Relaxed structures from a DFT study of interstitial H in amorphous In-Mg-Zn oxide (In:Mg:Zn = 3:1:2)

They can include metastable forms and reference structures, such as a clean host or a free molecule. Learned potentials proposed many of the starting structures, and made any amorphous part.

A periodic cell (HIn36Mg12O90Zn24, charge -1), relaxed in r2SCAN:
163
Lattice="12.6694 0 0 0 12.6694 0 0 0 12.6694" pbc="T T T"
O 5.541 1.533 0
In 8.181 9.43 0.006
Zn 2.594 5.389 0.321
O 8.119 11.602 0.375
O 4.08 11.656 0.518
Mg 6.027 12.245 0.535
O 8.63 1.976 0.576
Mg 0.699 2.572 0.556
In 12.334 5.819 0.648
O 2.468 1.722 0.745
In 6.723 5.85 0.729
O 11.14 7.508 0.734
Zn 11.97 12.382 0.772
In 4.605 8.06 0.897
O 11.636 1.788 0.982
In 4.284 2.867 0.973
O 1.013 4.335 1.213
Zn 12.13 9.186 1.219
Mg 2.764 10.362 1.538
Mg 9.312 7.118 1.591
O 5.398 4.472 1.812
O 3.28 6.48 1.769
O 9.082 9.127 1.829
O 6.388 7.639 1.877
O 11.479 10.931 1.929
Zn 9.512 11.305 1.912
O 8.318 5.354 1.985
O 1.575 11.798 2.219
Zn 8.155 1.399 2.362
O 1.076 9.137 2.372
O 6.686 0.055 2.585
In 2.25 0.931 2.755
O 0.35 6.337 2.827
O 3.927 9.185 2.765
O 9.864 0.574 2.923
O 4.039 2.057 2.959
In 11.225 2.129 3.015
Mg 0.701 4.356 3.167
Zn 3.999 5.248 3.203
In 2.272 7.622 3.224
O 0.661 2.255 3.316
Zn 6.699 4.348 3.286
Mg 9.341 4.752 3.476
O 7.98 2.919 3.62
O 11.23 4.158 3.596
In 0.353 10.692 3.627
Zn 5.368 0.923 3.717
O 9.833 6.996 3.7
Zn 9.602 9.065 3.749
In 5.951 7.817 3.822
O 9.089 10.927 3.885
O 2.352 4.518 4.317
In 11.925 7.209 4.344
In 7.139 11.409 4.257
O 4.217 6.853 4.402
Zn 4.124 10.208 4.404
O 5.107 4.129 4.528
O 7.108 6.146 4.566
O 11.491 9.276 4.634
O 5.076 11.878 4.751
O 2.529 0.938 4.901
O 6.194 9.556 4.909
O 2.227 10.414 4.896
O 12.351 12.226 4.853
In 10.241 12.488 4.896
In 3.527 2.833 5.041
O 1.317 7.42 5.141
O 11.055 1.883 5.27
In 0.517 1.514 5.433
O 8.177 0.245 5.58
O 5.693 1.648 5.578
O 9.116 4.136 5.584
In 7.759 2.386 5.688
In 8.901 6.768 5.693
In 11.231 3.969 5.894
In 5.455 5.647 5.896
O 8.793 8.872 5.873
O 11.075 6.159 6.009
Zn 2.292 11.89 6.109
In 1.771 5.543 6.158
Zn 1.808 8.954 6.24
O 0.609 3.54 6.284
H 8.744 4.543 6.386
Zn 10.59 9.598 6.408
In 5.387 12.482 6.773
O 10.409 11.588 6.92
O 6.703 4.012 7.032
O 3.692 5.552 7.039
In 6.982 9.171 6.959
O 6.047 7.328 7.07
O 1.199 0.51 7.2
O 3.382 2.649 7.208
O 3.5 8.838 7.181
Zn 5.268 2.706 7.318
O 0.967 10.22 7.53
O 6.894 11.202 7.514
O 8.694 1.963 7.727
O 3.583 11.966 7.652
In 8.634 12.536 7.737
O 0.727 6.39 7.754
In 12.303 12.002 7.853
O 10.903 8.61 8.014
O 11.209 4.18 8.059
In 7.812 5.984 8.211
In 11.255 6.372 8.214
Mg 2.776 1.039 8.292
O 5.938 1.116 8.329
Zn 0.247 3.171 8.35
In 4.327 7.342 8.401
Mg 3.513 4.277 8.53
O 11.879 1.38 8.736
In 2.96 10.091 8.779
Mg 0.019 8.968 8.882
Zn 10.119 2.837 8.987
In 7.212 2.947 9.052
O 7.506 9.089 9.147
O 1.707 4.021 9.231
Zn 9.396 8.649 9.305
O 8.668 4.308 9.393
O 5.145 3.424 9.544
O 6.244 6.255 9.538
O 9.436 6.714 9.476
O 12.085 10.873 9.601
O 3.52 5.942 9.724
O 1.783 8.486 9.71
Zn 6.905 10.926 9.665
O 8.752 11.867 9.732
In 1.418 6.237 9.769
O 4.71 9.077 9.753
O 12.101 7.15 10.005
O 3.157 1.347 10.277
In 5.276 1.158 10.405
Zn 10.398 10.968 10.508
O 2.659 11.144 10.582
O 7.317 1.671 10.688
In 6.293 7.951 10.717
In 11.986 1.147 10.826
O 10.108 2.158 10.831
Mg 2.304 3.088 10.849
Mg 5.079 5.078 10.825
O 5.725 11.821 10.874
Zn 0.755 10.836 11.048
In 8.994 5.479 11.184
O 9.733 9.297 11.17
O 0.514 2.698 11.346
Zn 11.284 8.084 11.481
Mg 4.409 10.349 11.471
In 8.81 0.484 11.593
Zn 1.764 8.336 11.686
O 7.077 4.543 11.777
O 10.728 12.339 11.841
In 2.745 0.115 12.028
O 3.608 4.055 12.024
O 1.284 6.411 11.969
O 0.086 9.344 12.044
O 0.67 12.542 12.018
O 5.203 6.658 12.104
O 6.131 9.404 12.249
O 8.195 7.171 12.304
Zn 7.103 2.762 12.363
O 10.579 4.837 12.456
O 3.167 9.173 12.64
Zn 10.292 2.949 12.651

A periodic cell (HIn36Mg12O90Zn24, charge -1), relaxed in HSE06:
163
Lattice="12.6694 0 0 0 12.6694 0 0 0 12.6694" pbc="T T T"
In 8.184 9.402 0.002
Zn 2.577 5.387 0.322
O 8.125 11.588 0.356
O 4.084 11.661 0.492
Mg 6.032 12.249 0.523
O 8.625 1.962 0.568
Mg 0.707 2.578 0.559
In 12.324 5.812 0.633
O 2.474 1.72 0.749
In 6.727 5.86 0.739
O 11.155 7.5 0.734
Zn 11.951 12.404 0.763
In 4.587 8.041 0.9
O 11.645 1.803 0.996
In 4.288 2.862 0.972
O 0.991 4.344 1.215
Zn 12.141 9.187 1.213
Mg 2.781 10.365 1.53
Mg 9.319 7.108 1.587
O 5.387 4.473 1.816
O 3.259 6.486 1.774
O 9.08 9.121 1.827
O 6.354 7.638 1.881
O 11.488 10.939 1.915
Zn 9.511 11.275 1.909
O 8.295 5.355 2.022
O 1.621 11.8 2.239
Zn 8.163 1.392 2.367
O 1.074 9.142 2.378
O 6.688 0.044 2.597
In 2.246 0.947 2.756
O 0.337 6.342 2.841
O 3.91 9.183 2.763
O 9.879 0.59 2.928
O 4.041 2.05 2.957
In 11.238 2.133 3.027
Mg 0.694 4.368 3.169
Zn 4.007 5.26 3.209
In 2.255 7.625 3.22
O 0.664 2.264 3.316
Zn 6.697 4.344 3.288
Mg 9.342 4.77 3.498
O 7.956 2.901 3.635
O 11.219 4.15 3.604
In 0.367 10.704 3.61
Zn 5.367 0.916 3.732
O 9.831 6.991 3.721
In 5.964 7.813 3.829
Zn 9.608 9.062 3.756
O 9.093 10.931 3.884
O 2.346 4.524 4.32
In 7.149 11.413 4.264
O 4.235 6.856 4.397
In 11.919 7.204 4.355
Zn 4.118 10.216 4.388
O 5.102 4.129 4.55
O 7.108 6.16 4.589
O 11.499 9.264 4.635
O 5.092 11.865 4.77
O 12.353 12.243 4.803
O 2.523 0.966 4.896
O 6.228 9.552 4.892
O 2.22 10.426 4.898
In 10.254 12.49 4.882
In 3.513 2.85 5.032
O 1.32 7.417 5.138
O 11.071 1.884 5.274
In 0.515 1.519 5.432
O 8.203 0.241 5.577
O 5.713 1.625 5.591
O 9.117 4.12 5.586
In 7.76 2.374 5.692
In 8.898 6.77 5.716
In 11.226 3.967 5.897
In 5.46 5.654 5.902
O 8.799 8.865 5.889
O 11.073 6.153 6.014
Zn 2.298 11.909 6.1
In 1.775 5.547 6.153
Zn 1.79 8.972 6.233
O 0.598 3.545 6.276
H 8.722 4.533 6.368
Zn 10.6 9.596 6.414
In 5.392 12.475 6.786
O 10.438 11.601 6.911
O 6.708 3.994 7.034
O 3.69 5.554 7.029
In 6.99 9.164 6.955
O 6.011 7.352 7.066
O 1.195 0.511 7.189
O 3.375 2.663 7.193
O 3.468 8.85 7.192
Zn 5.259 2.702 7.299
O 0.949 10.227 7.542
O 6.911 11.204 7.493
O 3.583 11.971 7.643
O 8.677 1.944 7.733
In 8.657 12.525 7.719
O 0.729 6.356 7.753
In 12.312 12.011 7.875
O 10.9 8.595 8.018
O 11.201 4.178 8.057
In 7.83 5.966 8.227
In 11.265 6.368 8.215
Mg 2.787 1.045 8.278
O 5.901 1.121 8.336
Zn 0.252 3.189 8.343
In 4.301 7.355 8.373
Mg 3.516 4.288 8.531
O 11.909 1.371 8.755
In 2.937 10.093 8.782
Mg 0.006 8.972 8.892
Zn 10.101 2.849 8.993
In 7.194 2.935 9.043
O 7.498 9.088 9.132
O 1.715 4.025 9.243
Zn 9.382 8.615 9.312
O 8.641 4.293 9.412
O 5.146 3.433 9.545
O 6.271 6.26 9.543
O 9.45 6.684 9.493
O 12.074 10.875 9.601
O 3.526 5.963 9.707
O 1.771 8.485 9.705
O 4.683 9.075 9.738
Zn 6.927 10.933 9.66
O 8.759 11.878 9.714
In 1.423 6.242 9.762
O 12.107 7.14 9.998
O 3.166 1.338 10.279
In 5.276 1.148 10.406
Zn 10.389 10.971 10.517
O 2.651 11.143 10.578
O 7.313 1.663 10.679
In 6.243 7.961 10.686
In 11.992 1.165 10.83
O 10.114 2.158 10.832
Mg 2.317 3.083 10.849
Mg 5.086 5.086 10.819
O 5.726 11.82 10.861
Zn 0.743 10.847 11.047
In 8.983 5.476 11.198
O 9.729 9.291 11.164
O 0.532 2.694 11.354
Zn 11.292 8.085 11.479
Mg 4.411 10.356 11.466
In 8.811 0.489 11.587
Zn 1.766 8.336 11.68
O 7.086 4.551 11.804
O 10.727 12.36 11.826
In 2.738 0.116 12.025
O 3.605 4.054 12.037
O 1.276 6.406 11.959
O 0.092 9.344 12.04
O 0.671 12.55 12.019
O 5.214 6.661 12.106
O 6.155 9.389 12.214
Zn 7.107 2.757 12.348
O 8.236 7.148 12.357
O 10.568 4.836 12.46
O 3.18 9.168 12.638
O 5.539 1.538 12.665
Zn 10.291 2.942 12.654

A periodic cell (HIn36Mg12O90Zn24, charge -1), relaxed in r2SCAN:
163
Lattice="12.6694 0 0 0 12.6694 0 0 0 12.6694" pbc="T T T"
O 5.543 1.547 0.033
Zn 10.312 2.914 0.066
In 8.089 9.51 0.076
Zn 2.451 5.431 0.295
O 8.054 11.662 0.432
O 4.074 11.673 0.491
O 8.649 1.98 0.639
Mg 0.741 2.609 0.557
O 2.497 1.729 0.75
In 6.67 5.883 0.74
Mg 6.005 12.311 0.689
O 11.026 7.483 0.815
Zn 12.023 12.297 0.805
O 11.734 1.659 0.871
In 12.137 5.694 0.866
In 4.546 8.11 0.872
In 4.285 2.909 0.991
O 1.055 4.36 1.243
Zn 12.143 9.1 1.259
Mg 2.729 10.416 1.534
O 3.244 6.535 1.699
Mg 9.242 7.202 1.745
O 6.378 7.714 1.82
O 5.38 4.514 1.86
O 8.984 9.202 1.9
O 11.474 10.869 1.958
Zn 9.516 11.327 1.959
O 8.214 5.471 2.098
O 1.551 11.873 2.241
O 1.121 9.234 2.347
Zn 8.186 1.425 2.436
O 11.174 4.146 2.626
O 6.708 0.108 2.655
O 0.402 6.523 2.69
O 3.985 9.294 2.732
In 2.292 0.986 2.784
O 9.908 0.571 2.896
In 11.305 2.104 2.885
O 4.092 2.095 2.981
Zn 3.94 5.253 3.136
Mg 0.633 4.466 3.244
In 2.253 7.666 3.185
O 0.686 2.292 3.349
Mg 9.414 4.548 3.302
Zn 6.723 4.515 3.364
O 7.981 2.988 3.636
O 9.943 7.088 3.664
In 5.936 7.976 3.741
In 0.352 10.73 3.654
Zn 5.474 1.069 3.811
Zn 9.665 9.139 3.818
O 9.106 10.992 3.95
O 2.422 4.509 4.288
O 4.183 6.962 4.264
In 11.995 7.206 4.367
Zn 4.154 10.342 4.361
In 7.175 11.483 4.355
O 5.153 4.211 4.592
O 7.005 6.328 4.639
O 11.552 9.325 4.691
O 5.125 11.976 4.792
O 2.585 0.979 4.928
O 2.277 10.493 4.89
O 12.364 12.288 4.886
In 10.262 12.559 4.91
O 12.425 5.212 4.959
O 6.186 9.61 4.964
O 11.048 1.999 5.139
In 3.572 2.888 5.076
O 1.375 7.499 5.155
In 0.556 1.539 5.428
O 9.329 4.511 5.372
In 8.928 6.663 5.491
O 8.256 0.405 5.612
O 5.832 1.748 5.646
In 7.948 2.67 5.74
In 5.182 5.868 5.793
O 8.823 8.834 5.791
In 11.24 3.911 6.032
In 1.529 5.489 6.125
H 10.989 6.86 6.14
Zn 2.346 11.944 6.135
Zn 1.901 9.01 6.2
O 0.669 3.33 6.53
Zn 10.572 9.549 6.464
In 5.473 12.548 6.808
In 7.077 9.099 6.949
O 10.426 11.61 6.933
O 3.494 5.628 7.023
O 6.808 4.064 7.094
O 6.049 7.248 7.143
O 1.234 0.523 7.232
O 3.503 2.655 7.237
O 3.534 8.852 7.235
Zn 5.391 2.735 7.381
O 6.975 11.181 7.45
O 1.079 10.308 7.512
O 8.998 6.775 7.607
O 3.664 12.024 7.672
In 8.652 12.622 7.726
O 8.831 2.081 7.765
O 0.486 6.386 7.891
In 12.3 12.081 7.853
O 11.209 4.235 8.119
In 7.392 5.756 8.224
In 11.047 6.416 8.153
O 10.951 8.682 8.165
Mg 2.809 1.077 8.291
O 6.143 1.128 8.366
Zn 0.278 3.078 8.452
Mg 3.522 4.28 8.481
In 4.296 7.365 8.489
O 11.87 1.385 8.813
Mg 0.066 9.169 8.759
In 3.001 10.156 8.771
Zn 10.215 2.865 9.076
O 7.493 9.032 9.146
In 7.357 2.916 9.161
O 1.745 3.998 9.253
Zn 9.351 8.484 9.352
O 5.24 3.45 9.524
O 8.662 4.497 9.46
O 6.092 6.301 9.644
Zn 6.962 10.93 9.604
O 12.098 10.94 9.59
O 3.509 5.903 9.728
In 1.444 6.139 9.743
O 1.567 8.366 9.727
O 8.753 11.927 9.709
O 4.633 9.049 9.82
O 10.386 6.868 10.178
O 3.22 1.351 10.277
In 5.329 1.134 10.412
Zn 10.375 10.959 10.452
O 2.612 11.119 10.566
O 5.683 11.777 10.734
O 7.346 1.671 10.783
In 6.292 7.989 10.795
In 11.982 1.099 10.922
O 10.11 2.156 10.878
Mg 2.36 3.078 10.863
Mg 5.032 5.073 10.883
Zn 0.723 10.747 11.078
O 9.555 9.4 11.186
O 0.586 2.623 11.329
In 9.034 5.523 11.268
Mg 4.378 10.374 11.473
Zn 11.005 8.092 11.614
In 8.826 0.463 11.656
Zn 1.654 8.263 11.72
O 7.074 4.545 11.835
O 1.062 6.348 11.843
O 10.72 12.274 11.859
In 2.731 0.131 12.011
O 3.589 4.096 12.049
O 12.589 9.237 11.992
O 0.687 12.442 12.029
O 5.152 6.682 12.126
O 8.082 7.225 12.213
O 6.049 9.458 12.292
Zn 7.118 2.773 12.448
O 10.545 4.774 12.464
O 3.049 9.188 12.622

A periodic cell (HIn36Mg12O90Zn24, charge -1), relaxed in HSE06:
163
Lattice="12.6694 0 0 0 12.6694 0 0 0 12.6694" pbc="T T T"
O 5.544 1.553 0.037
Zn 10.312 2.916 0.068
In 8.091 9.509 0.074
Zn 2.432 5.429 0.291
O 8.059 11.664 0.417
O 4.085 11.681 0.47
O 8.647 1.975 0.634
Mg 0.755 2.614 0.561
Mg 6.012 12.324 0.698
O 2.506 1.725 0.759
In 6.67 5.885 0.754
O 11.026 7.479 0.817
Zn 12.005 12.316 0.786
O 11.744 1.673 0.88
In 12.114 5.688 0.875
In 4.535 8.098 0.87
In 4.29 2.903 0.995
O 1.026 4.371 1.244
Zn 12.152 9.107 1.247
Mg 2.751 10.415 1.526
O 3.221 6.546 1.699
Mg 9.252 7.203 1.763
O 6.349 7.704 1.824
O 5.368 4.514 1.879
O 8.977 9.2 1.892
O 11.487 10.881 1.943
Zn 9.52 11.313 1.962
O 8.207 5.487 2.117
O 1.125 9.238 2.347
O 1.607 11.868 2.264
Zn 8.193 1.423 2.439
O 11.153 4.132 2.633
O 6.708 0.108 2.67
O 0.38 6.532 2.693
O 3.99 9.3 2.725
In 2.292 0.998 2.788
O 9.92 0.584 2.9
In 11.322 2.103 2.892
O 4.089 2.099 2.989
Zn 3.933 5.267 3.132
Mg 0.62 4.48 3.246
In 2.232 7.666 3.177
Mg 9.39 4.514 3.297
O 0.692 2.297 3.35
Zn 6.7 4.515 3.396
O 7.959 2.983 3.65
In 0.37 10.738 3.639
O 9.941 7.109 3.68
In 5.938 7.983 3.738
Zn 5.467 1.073 3.834
Zn 9.665 9.142 3.833
O 9.107 10.997 3.948
O 4.184 6.978 4.248
O 2.409 4.532 4.279
Zn 4.148 10.36 4.337
In 11.99 7.212 4.372
In 7.185 11.493 4.363
O 5.133 4.215 4.645
O 6.986 6.338 4.652
O 11.567 9.326 4.686
O 5.142 11.966 4.813
O 12.37 12.305 4.832
O 2.579 1.005 4.927
O 2.277 10.499 4.897
In 10.281 12.555 4.895
O 12.421 5.225 4.964
O 6.223 9.606 4.95
O 11.064 2.001 5.14
In 3.527 2.919 5.07
O 1.375 7.505 5.149
In 0.552 1.539 5.428
O 9.33 4.5 5.359
In 8.919 6.647 5.48
O 8.296 0.391 5.611
O 5.885 1.718 5.662
In 7.954 2.649 5.75
In 5.142 5.906 5.788
O 8.832 8.819 5.81
In 11.239 3.916 6.014
In 1.513 5.504 6.127
H 10.993 6.862 6.145
Zn 2.355 11.957 6.132
Zn 1.908 9.02 6.204
O 0.664 3.333 6.511
Zn 10.59 9.532 6.465
In 5.485 12.539 6.825
In 7.089 9.09 6.943
O 10.469 11.618 6.925
O 3.47 5.63 7.014
O 6.842 4.028 7.124
O 6.039 7.247 7.146
O 1.232 0.524 7.226
O 3.498 2.667 7.217
Zn 5.383 2.737 7.346
O 3.524 8.846 7.262
O 6.998 11.183 7.431
O 1.077 10.31 7.53
O 8.993 6.721 7.583
O 3.668 12.022 7.665
In 8.693 12.598 7.709
O 8.815 2.048 7.776
O 0.469 6.357 7.907
In 12.319 12.086 7.88
O 11.192 4.225 8.097
In 7.385 5.737 8.228
In 11.036 6.407 8.155
O 10.952 8.665 8.173
Mg 2.826 1.08 8.279
O 6.086 1.138 8.377
Zn 0.277 3.095 8.434
Mg 3.524 4.285 8.478
In 4.308 7.375 8.502
O 11.895 1.38 8.828
Mg 0.061 9.169 8.766
In 2.994 10.152 8.78
In 7.329 2.9 9.147
Zn 10.191 2.871 9.072
O 7.495 9.024 9.128
O 1.752 3.995 9.257
Zn 9.347 8.472 9.364
O 5.234 3.469 9.521
O 8.632 4.475 9.481
O 6.102 6.309 9.644
Zn 6.978 10.927 9.591
O 12.092 10.934 9.59
O 3.513 5.91 9.714
In 1.454 6.137 9.736
O 1.562 8.358 9.717
O 8.761 11.933 9.694
O 4.635 9.042 9.826
O 10.366 6.854 10.173
O 3.23 1.339 10.281
In 5.329 1.111 10.415
Zn 10.371 10.968 10.461
O 2.611 11.113 10.566
O 5.685 11.766 10.711
O 7.339 1.662 10.773
In 6.288 7.98 10.805
In 11.99 1.126 10.924
O 10.119 2.161 10.879
Mg 2.377 3.073 10.857
Mg 5.031 5.075 10.879
Zn 0.717 10.756 11.076
O 9.553 9.403 11.189
O 0.609 2.621 11.339
In 9.017 5.518 11.271
Mg 4.39 10.375 11.471
Zn 10.996 8.084 11.617
In 8.829 0.475 11.65
Zn 1.656 8.262 11.707
O 1.066 6.345 11.822
O 10.721 12.303 11.842
O 7.078 4.551 11.864
In 2.728 0.129 12.013
O 12.591 9.232 11.983
O 0.69 12.45 12.025
O 3.586 4.091 12.064
O 5.157 6.675 12.134
O 8.071 7.222 12.199
O 6.066 9.448 12.284
Zn 7.12 2.767 12.433
O 10.526 4.783 12.473
O 3.059 9.183 12.621

A periodic cell (HIn36Mg12O90Zn24, charge -1), relaxed in r2SCAN:
163
Lattice="12.6694 0 0 0 12.6694 0 0 0 12.6694" pbc="T T T"
O 5.514 1.509 0.017
Zn 10.258 2.916 0.028
In 8.002 9.4 0.126
Zn 2.415 5.432 0.3
O 8.004 11.592 0.416
Mg 0.714 2.61 0.48
O 4.082 11.657 0.472
O 8.639 1.909 0.645
O 2.469 1.746 0.726
Mg 6.005 12.287 0.683
In 6.662 5.928 0.816
In 4.508 8.08 0.766
Zn 11.961 12.342 0.837
O 11.712 1.701 0.871
In 4.245 2.896 0.921
O 11.074 7.476 0.878
In 11.973 5.583 1
O 1.002 4.355 1.201
Zn 12.2 9.074 1.239
Mg 2.74 10.426 1.53
O 3.244 6.554 1.692
O 5.3 4.492 1.796
Mg 9.255 7.221 1.779
O 6.268 7.779 1.826
O 11.502 10.835 1.931
O 8.948 9.208 1.964
Zn 9.526 11.201 1.992
O 1.159 9.238 2.324
O 1.589 11.881 2.25
Zn 8.247 1.255 2.417
O 7.943 5.49 2.465
O 11.077 4.172 2.579
O 6.701 0.042 2.652
O 0.408 6.483 2.698
In 2.266 1.02 2.779
O 3.979 9.339 2.796
O 9.984 0.506 2.902
O 4.11 2.091 2.942
In 11.29 2.126 2.897
Zn 6.591 3.981 3.137
Zn 3.973 5.287 3.146
Mg 0.72 4.438 3.234
In 2.216 7.643 3.194
O 0.675 2.331 3.34
Mg 9.353 4.516 3.377
O 8.036 2.835 3.608
In 0.315 10.745 3.622
H 7.372 6.205 3.709
O 9.891 7.039 3.72
In 5.705 8.187 3.707
Zn 5.446 1.006 3.768
Zn 9.614 9.087 3.932
O 9.122 10.962 4.004
O 2.486 4.482 4.262
O 4.186 6.928 4.315
In 11.969 7.123 4.387
Zn 3.998 10.467 4.383
In 7.19 11.49 4.392
O 5.239 4.23 4.533
O 7.059 6.642 4.588
O 11.578 9.284 4.681
O 5.088 11.984 4.798
O 12.379 12.337 4.844
O 2.576 1.024 4.917
O 12.48 5.115 4.903
O 2.148 10.557 4.893
In 10.278 12.54 4.95
O 6.241 9.663 5.011
O 11.056 2.049 5.139
In 3.646 2.882 5.06
O 1.36 7.485 5.161
In 0.544 1.594 5.435
O 9.308 4.428 5.388
O 8.232 0.409 5.603
O 5.806 1.761 5.589
In 8.983 6.616 5.683
In 7.977 2.647 5.753
In 5.346 5.825 5.804
O 8.857 8.79 5.948
In 11.259 3.961 6.083
In 1.559 5.451 6.106
Zn 2.29 12.011 6.122
Zn 1.698 9.074 6.168
O 10.97 6.9 6.323
Zn 10.747 9.099 6.494
O 0.717 3.354 6.586
In 5.459 12.565 6.804
O 3.542 5.643 6.947
In 7.057 9.136 6.954
O 10.422 11.765 6.974
O 6.791 4.162 7.069
O 3.441 9.064 7.051
O 1.217 0.57 7.237
O 3.569 2.697 7.221
O 5.985 7.291 7.204
Zn 5.462 2.754 7.33
O 0.976 10.353 7.531
O 6.959 11.221 7.463
O 3.629 12.088 7.654
In 8.65 12.646 7.748
O 8.819 2.101 7.758
O 0.69 6.359 7.938
In 12.259 12.157 7.871
In 7.819 5.9 8.102
O 11.298 4.272 8.174
In 4.084 7.491 8.168
Mg 2.805 1.153 8.268
O 6.148 1.16 8.335
In 11.294 6.421 8.326
O 10.967 8.693 8.372
Zn 0.349 3.154 8.528
Mg 3.675 4.322 8.456
In 2.935 10.257 8.714
O 11.892 1.467 8.825
Mg 0.06 9.286 8.901
Zn 10.242 2.882 9.104
O 7.496 9.065 9.119
In 7.367 2.986 9.153
O 1.912 4.052 9.258
O 8.823 4.397 9.445
Zn 9.321 8.527 9.457
O 5.294 3.474 9.553
O 3.835 6.02 9.608
O 4.575 9.086 9.643
Zn 6.967 10.955 9.603
O 1.659 8.417 9.658
O 12.094 11.065 9.661
O 8.756 11.906 9.735
In 1.701 6.161 9.75
O 6.926 6.218 9.934
O 10.284 6.85 10.181
O 3.24 1.358 10.265
In 5.348 1.147 10.377
Zn 10.364 10.924 10.52
In 6.113 7.985 10.552
O 2.582 11.139 10.567
O 5.653 11.784 10.694
O 7.354 1.683 10.761
In 11.976 1.069 10.911
O 10.112 2.093 10.893
Mg 2.401 3.078 10.85
Mg 5.212 5.05 10.883
O 0.598 2.623 11.243
In 8.841 5.557 11.233
Zn 0.699 10.8 11.159
O 9.523 9.365 11.264
Mg 4.361 10.397 11.425
In 8.807 0.419 11.656
Zn 10.941 8.017 11.681
Zn 1.648 8.297 11.67
O 1.193 6.383 11.76
O 12.562 9.21 11.928
O 10.711 12.253 11.906
In 2.745 0.14 12.001
O 3.595 4.138 12.009
O 7.038 4.491 11.988
O 5.212 6.676 12.055
O 6.022 9.376 12.136
O 0.689 12.484 12.09
Zn 7.106 2.696 12.473
O 10.39 4.794 12.486
O 8.28 7.13 12.622
O 3.043 9.216 12.592

A periodic cell (HIn36Mg12O90Zn24, charge -1), relaxed in HSE06:
163
Lattice="12.6694 0 0 0 12.6694 0 0 0 12.6694" pbc="T T T"
O 5.516 1.516 0.016
Zn 10.246 2.914 0.041
In 8.019 9.411 0.112
Zn 2.376 5.428 0.287
O 8.008 11.599 0.389
O 4.093 11.667 0.438
Mg 0.733 2.618 0.504
O 8.628 1.903 0.639
O 2.481 1.737 0.748
In 4.5 8.053 0.748
Mg 6.016 12.294 0.672
In 6.664 5.923 0.827
Zn 11.937 12.355 0.821
O 11.724 1.711 0.882
In 4.253 2.888 0.926
O 11.07 7.469 0.886
In 11.898 5.555 1.063
O 0.956 4.375 1.209
Zn 12.217 9.067 1.227
Mg 2.768 10.422 1.492
O 3.204 6.568 1.681
O 5.281 4.491 1.816
Mg 9.243 7.242 1.789
O 6.222 7.747 1.833
O 11.527 10.841 1.924
O 8.928 9.222 1.96
Zn 9.542 11.188 2.011
O 1.175 9.238 2.32
O 1.69 11.861 2.308
Zn 8.246 1.268 2.421
O 7.916 5.487 2.488
O 11.017 4.149 2.581
O 6.71 0.032 2.657
O 0.372 6.484 2.711
In 2.276 1.033 2.792
O 4.022 9.406 2.761
O 9.987 0.527 2.906
In 11.309 2.123 2.906
O 4.121 2.097 2.957
Zn 3.962 5.309 3.123
Zn 6.561 4.021 3.192
Mg 0.742 4.445 3.243
In 2.171 7.627 3.184
O 0.687 2.343 3.331
Mg 9.301 4.473 3.385
O 7.985 2.826 3.634
In 0.33 10.75 3.608
H 7.33 6.245 3.725
O 9.876 7.058 3.732
In 5.688 8.267 3.686
Zn 5.452 0.994 3.779
Zn 9.61 9.09 3.964
O 9.151 10.973 4.013
O 2.497 4.499 4.261
O 4.158 6.993 4.257
Zn 3.904 10.591 4.261
In 11.948 7.111 4.399
In 7.216 11.499 4.389
O 5.233 4.27 4.608
O 7.024 6.683 4.591
O 11.597 9.264 4.685
O 5.104 11.959 4.803
O 12.384 12.366 4.775
O 2.574 1.044 4.924
O 12.479 5.112 4.896
O 2.115 10.56 4.907
In 10.297 12.554 4.944
O 6.368 9.658 4.99
O 11.08 2.059 5.133
In 3.647 2.897 5.058
O 1.35 7.476 5.16
In 0.55 1.6 5.429
O 9.3 4.411 5.386
O 8.249 0.403 5.6
O 5.803 1.738 5.596
In 8.959 6.6 5.682
In 7.975 2.625 5.777
In 5.249 5.943 5.759
O 8.884 8.766 5.977
In 11.251 3.968 6.066
In 1.541 5.452 6.11
Zn 1.72 9.065 6.172
Zn 2.257 12.002 6.152
O 10.95 6.85 6.327
Zn 10.774 9.037 6.495
O 0.712 3.362 6.566
In 5.457 12.544 6.806
O 3.512 5.671 6.948
In 7.081 9.126 6.948
O 10.463 11.827 6.97
O 6.87 4.045 7.143
O 3.432 9.055 7.088
O 1.204 0.588 7.239
O 3.558 2.718 7.207
O 5.957 7.308 7.19
Zn 5.445 2.738 7.322
O 6.974 11.22 7.45
O 0.985 10.375 7.537
O 3.624 12.087 7.648
In 8.672 12.621 7.738
O 8.833 2.051 7.777
O 0.668 6.324 7.947
In 12.27 12.177 7.915
In 7.81 5.845 8.097
O 11.281 4.256 8.153
In 4.093 7.505 8.204
O 6.106 1.146 8.337
Mg 2.817 1.16 8.255
In 11.284 6.396 8.33
O 10.992 8.658 8.374
Zn 0.351 3.158 8.502
Mg 3.678 4.327 8.45
In 2.933 10.256 8.725
O 11.925 1.466 8.868
Mg 0.073 9.285 8.888
Zn 10.232 2.87 9.105
In 7.362 2.958 9.133
O 7.507 9.057 9.103
O 1.918 4.038 9.254
O 8.804 4.379 9.466
Zn 9.329 8.507 9.457
O 5.29 3.469 9.56
O 3.837 6.012 9.6
O 1.676 8.414 9.622
Zn 6.979 10.953 9.59
In 1.712 6.146 9.726
O 4.587 9.078 9.658
O 12.09 11.041 9.658
O 8.764 11.904 9.726
O 6.934 6.227 9.922
O 10.28 6.828 10.176
O 3.246 1.346 10.267
In 5.348 1.133 10.371
Zn 10.361 10.928 10.526
In 6.129 7.981 10.555
O 2.581 11.134 10.568
O 7.351 1.669 10.747
O 5.656 11.78 10.675
Mg 2.418 3.076 10.846
In 11.988 1.106 10.943
O 10.12 2.095 10.904
Mg 5.216 5.043 10.884
In 8.828 5.553 11.237
Zn 0.691 10.808 11.154
O 0.63 2.623 11.277
O 9.536 9.354 11.261
Mg 4.38 10.4 11.421
In 8.81 0.426 11.647
Zn 1.669 8.3 11.629
O 1.23 6.391 11.708
Zn 10.95 7.999 11.682
O 12.579 9.198 11.922
O 10.715 12.273 11.889
In 2.743 0.144 11.998
O 3.585 4.127 12.034
O 7.034 4.499 12.003
O 5.227 6.669 12.05
O 6.052 9.365 12.126
O 0.696 12.483 12.101
Zn 7.108 2.693 12.446
O 10.368 4.795 12.494
O 8.277 7.123 12.634
O 3.066 9.207 12.576
